- indium aluminum nitride InAlN₂ in Pna2₁, #33, (100) surface plane, 5.8 Å film: PBE+D3(BJ) CBM depth below vacuum 3.95 eV
- Al₂Zr₄CN in P3̄m1, #164, O-on-C substitution (OC), 1 in 4: DFT-PBEsol unit cell dimension a 3.250 Å, lattice parameter c 14.31 Å, ⟨d⟩ from the doped site to its 6 NNs 2.278 Å, relative change in volume per atom -1.149 %
- NiAs-type CrSb in P63/mmc, (11-20) surface, 6.0 Å film: DFT-PBEsol electron work function 4.39 eV
- Ag-Ni-In compound AgNiIn in I4mm, #107, (100) surface plane, 6.3 Å film: DFT (LDA) mean density of states in a window of roughly ±0.2 eV centred on EF 0.593 states/eV per atom
- α-cristobalite silicon(IV) oxide, (100) surface plane, 7.6 Å film: hybrid DFT (HSE06) ionization potential (IP) 9.37 eV [measured: SiO2 (amorphous): ionisation energy = 9.4 eV]
- rhombohedral tungsten(IV) sulfide, ultrathin sheet, 3 layers: rev-vdW-DF2 energy of cleavage 0.39 J/m^2
- cesium hexabromoplatinate(IV), slab model of the (110) surface, about 8 Å thick (on the ordered crystal's own axes), with Cl for the outermost Br: HSE06@PBE calculated band-gap energy 2.86 eV
- zirconium titanate in I4₁/amd, #141: DFT-PBE average volume per atom 12.6 Å^3/atom
- Nb2Cr2CN in P4mm: PET-OMat-S (machine-learned potential) VRH shear modulus G 135.9 GPa, Hill-averaged Young's modulus 345.7 GPa, elastic modulus C11 405.6 GPa, elastic modulus C12 211.0 GPa, elastic modulus C13 145.1 GPa, elastic modulus C33 458.4 GPa
- black arsenic: r2SCAN+D3(BJ) (remark: doubtful: the gap is so narrow that the bands may be crossed or inverted) calculated minimum direct band gap 0.015 eV [measured: band gap = 0.3 eV (orthorhombic, approximate, electrical gap, conductivity vs temperature)]
- CdTe in P3m1, neutral Te vacancy, 36-atom cell, Cd-rich: PBEsol+D3(BJ) (remark: doubtful: it includes the strain energy of another functional's geometry) formation enthalpy 2.35 eV
- zinc silicon nitride in P3m1, #156, Al-on-Zn substitution (AlZn), 1 in 9: SevenNet-l3i5 (machine-learned potential) substitutional energy -2.90 eV
- magnesium zinc oxide MgZnO₂ in Pmn2₁, #31: DFT-PBEsol ΔHf -2.04 eV per atom
- aluminum hafnium carbide Al₄Hf₂C₅ in R3̄m, #166, neutral C-site vacancy (VC) (next to 3 Al and 3 Hf), 33-atom cell, from the pure elements: PW91 (remark: doubtful: it includes the strain energy of another functional's geometry) formation enthalpy 1.21 eV
- NbMoS4 in P-6m2: LDA (VWN) mean density of states in a window of roughly ±0.4 eV centred on EF 0.362 states/eV per atom
- luzonite-type GaIn₃As₄ in P4̄3m, #215: DFT-PBEsol average volume per atom 26.8 Å^3/atom